Simulation summary

| compound | system | functional | remark | result |
|---|---|---|---|---|
| polar orthorhombic ZrO2 (space group Pca2_1) with 3.12% of the cations replaced by Nb and 1.56% of the anions replaced by N | stress-free, one quasi-random Zr31NbO63N cell, uniform polarization reversal with the polar and spacer layers swapping roles | r2SCAN | not checked against measurements | energy of the reversed state relative to the start, with the dopants left in place 1.8 meV per formula unit; spontaneous polarization (half the charge switched along c) 51.9 μC/cm² |
| adsorption system of CO2 on hydroxylated Al2O3(0001) (α phase), 15.3 bridging OH nm^-2 | coverage 0.73 per nm², intact | RPBE-D3//r²SCAN+rVV10 | not checked against measurements | adsorption energy (negative if bound) -0.38 eV |
| polar orthorhombic (Pca21) HfO2 with Te on 6.25% of the cation sites | stress-free, one quasi-random Hf30Te2O64 cell, uniform polarization reversal through the tetragonal structure | r²SCAN+rVV10 | not checked against measurements; the tetragonal structure is distorted | switching barrier 105.5 meV per formula unit; energy of the reversed state relative to the start, with the dopants left in place 2.8 meV per formula unit; spontaneous polarization (half the charge switched along c) 49.7 μC/cm² |
| gaseous MoCp(allyl)(CO)2 | name: (allyl)dicarbonyl(cyclopentadienyl)molybdenum | binary-encounter-Bethe (BEB) theory on Hartree-Fock orbitals with an ωB97M-V threshold | not checked against measurements; Hartree-Fock's electronic state may differ from DFT's | electron-impact ionization rate coefficient (Maxwellian electrons, kT = 2 eV) 1.4e-15 m³/s; electron-impact ionization rate coefficient (Maxwellian electrons, kT = 3 eV) 8.1e-15 m³/s; electron-impact ionization rate coefficient (Maxwellian electrons, kT = 5 eV) 4.2e-14 m³/s; electron-impact ionization rate coefficient (Maxwellian electrons, kT = 10 eV) 2e-13 m³/s |